DFT results

Calculations on rhombohedral MnNi3Se3Te (R3m, rhombohedral) with optB86b-vdW (remark: doubtful: it includes the strain energy of another functional's geometry) yield an alloy formation enthalpy from the P-43m parent compounds MnNi3Se4 and MnNi3Te4 of -2.612 meV atom⁻¹.